Simulation summary

- SbSe (#164), sulfur at the selenium position (S_Se) (site 3 of 3), substitution level 1/24: r2SCAN+rVV10 substitution energy E_sub -0.06 eV
- ordered Hg₀.₆Zn₀.₄Te (#22), iodine at the tellurium position (I_Te) (site 2 of 3), substitution level 1/15: LDA substitution energy E_sub 0.25 eV
- HfZr3C2 (P-3m1), P substituting for C (next to 6 Zr), 1 in 12: SG4 (remark: doubtful: it includes the strain energy of another functional's geometry) substitution energy E_sub -0.34 eV
- Mg5Zn (R32), Hg substituting for Zn, 1 in 8: GGA-PBEsol substitution energy E_sub -0.70 eV
- InSc₄N₃ (#194), tantalum at the scandium position (Ta_Sc) (3-fold site), substitution level 1/24: HSE (remark: doubtful: it includes the strain energy of another functional's geometry) substitution energy E_sub 1.52 eV
- AgNi₂Ti₂ (#127), niobium at the titanium position (Nb_Ti), substitution level 1/12: GAM substitution energy E_sub 0.62 eV
- SnCdAg₂Se₄ (#6), aluminum at the cadmium position (Al_Cd), substitution level 1/4: vdW-DF2 (remark: doubtful: it includes the strain energy of another functional's geometry) substitution energy E_sub -1.63 eV
- Ni3S4 (I41/amd), Mn substituting for Ni (4-fold site), 1 in 12: r²SCAN substitution energy E_sub 0.24 eV
- 6R-TaSe₂ (#160), chlorine at the selenium position (Cl_Se) (site 2 of 4), substitution level 1/16: HSE06+D3(BJ) substitution energy E_sub -0.71 eV
- MgB₄ (#62), strontium at the magnesium position (Sr_Mg), substitution level 1/8: HSE (remark: doubtful: it includes the strain energy of another functional's geometry) substitution energy E_sub 0.54 eV
- Hf₅Si₃ (#193), calcium at the hafnium position (Ca_Hf) (15-fold site), substitution level 1/20: OFR2 (remark: doubtful: it includes the strain energy of another functional's geometry) substitution energy E_sub 1.31 eV
- Co₄NbZr (#216), tantalum at the zirconium position (Ta_Zr), substitution level 1/4: GGA-PBEsol substitution energy E_sub 0.18 eV
- VSi2 (P3212), Co substituting for Si, 1 in 18: GGA-PBEsol substitution energy E_sub 1.33 eV
- Ga2SeS (Pmn21), As substituting for Se (site 1 of 2), 1 in 8: r2SCAN+D3(BJ) substitution energy E_sub 1.74 eV
- CsRbOsO4 (I-4), Ca substituting for Rb, 1 in 4: HSE (remark: doubtful: it includes the strain energy of another functional's geometry) substitution energy E_sub -1.48 eV
- GaZnCoRh (#216), lead at the gallium position (Pb_Ga), substitution level 1/8: r2SCAN+SOC substitution energy E_sub 2.21 eV
- ZnRhFeTa (#216), niobium at the tantalum position (Nb_Ta), substitution level 1/8: r²SCAN substitution energy E_sub 0.20 eV
- NiCu2Al2 (R3m), Ga substituting for Al (next to 6 Al and 6 Cu), 1 in 14: PET-MAD-S 1.6 (machine-learned potential) substitution energy E_sub 0.13 eV
- In₇Te₁₀ (#155), copper at the indium position (Cu_In) (site 3 of 3), substitution level 1/14: PET-OMat-S (machine-learned potential) substitution energy E_sub 0.82 eV
- Al₄B₂As₃Sb₃ (#8), germanium at the antimony position (Ge_Sb) (site 2 of 3), substitution level 1/9: PET-MAD-S 1.6 (machine-learned potential) substitution energy E_sub 0.37 eV
- ordered HgSe₀.₂Te₀.₈ (#8), gold at the mercury position (Au_Hg) (site 5 of 5), substitution level 1/15: r2SCAN+SOC (remark: doubtful: it includes the strain energy of another functional's geometry) substitution energy E_sub 0.62 eV
- Pb2SSe (P4mm), Cl substituting for S, 1 in 8: MS-PBEl (remark: doubtful: it includes the strain energy of another functional's geometry) substitution energy E_sub -0.46 eV
- WSSe (#187), bromine at the sulfur position (Br_S), substitution level 1/8: r2SCAN+D3(BJ) substitution energy E_sub 1.96 eV
- Ba2GaTe4 (P21/m), Bi substituting for Te (site 2 of 3), 1 in 16: r2SCAN+SOC (remark: doubtful: it includes the strain energy of another functional's geometry) substitution energy E_sub 2.00 eV
- MgRb₃H₅ (#140), indium at the magnesium position (In_Mg), substitution level 1/4: HSE (remark: doubtful: it includes the strain energy of another functional's geometry) substitution energy E_sub 2.53 eV
- B2 FeSi, antimony at the iron position (Sb_Fe), substitution level 1/16: GGA-PBEsol substitution energy E_sub 7.70 eV
- ordered Sn₀.₂₅Ge₀.₁₂₅Si₀.₆₂₅ (#156), gallium at the germanium position (Ga_Ge) (site 2 of 2), substitution level 1/6: GGA-PBEsol substitution energy E_sub 0.13 eV
- α-Cr₂Ti, vanadium at the chromium position, substitution level 1/16: HSE substitution energy E_sub -1.03 eV
- Pd4Ni2Ge2Si (Amm2), Au substituting for Pd (site 1 of 3), 1 in 16: r²SCAN substitution energy E_sub 1.00 eV
- GaPtHf (#190), indium at the gallium position (In_Ga), substitution level 1/12: r²SCAN substitution energy E_sub 0.60 eV
- Ir₆Zr₂B (#123), tungsten at the zirconium position (W_Zr), substitution level 1/8: HSE substitution energy E_sub 3.36 eV
- Ga₃NPSb (#5), tellurium at the antimony position (Te_Sb), substitution level 1/5: r2SCAN+SOC substitution energy E_sub -0.32 eV